## tetragonal VBe4 (I4/mmm)
derived from r2SCAN, and from the RPA on the lowest face (on RPBE's orbitals, with r2SCAN's relaxation) results
shear modulus × atomic spacing / surface energy (RPA): 10.5

## hexagonal LaPd2Ga3 (P6/mmm)
derived from r2SCAN, and from the RPA on the lowest face (on RPBE's orbitals, with r2SCAN's relaxation) results
shear modulus × atomic spacing / surface energy (RPA): 9.7